First-principles data

Cs3TaO8 [I-42m] by HSE06@PBE -> calculated band gap 5.4 eV
PbCdSeTe [R3m], -1.6% uniaxial strain along [0001] by PBEsol0 -> calculated band gap 1.1 eV